WC gives Fe3Ni2Pd3Pt2 [Pm, monoclinic] a mean density of states in a window of roughly ±0.2 eV centred on EF of 0.920 states/eV per atom, a spin polarisation of the electronic states near the Fermi level of -57.01 % and a largest local magnetic moment (spin contribution) of 3.085 Bohr magnetons.

PBEsol predicts that CsFeI3 [P6_3/mmc, hexagonal] (moments aligned ferromagnetically) has a net magnetization of 0.80 μB per atom.

PBEsol predicts that Ag3Cu4Sn3 [P3m1, trigonal] (-4.5% biaxial strain parallel to (0001), zero out-of-plane strain) has a mean density of states in a window of roughly ±0.2 eV centred on EF of 0.347 states/eV per atom, a strain energy per atom of 52.59 meV atom⁻¹ and an average of the two in-plane principal stresses (tension taken as positive) of -11.25 GPa.

PBEsol predicts that Al12W [Im-3, cubic] has a mean density of states in a window of roughly ±0.4 eV centred on EF of 0.343 states/eV per atom.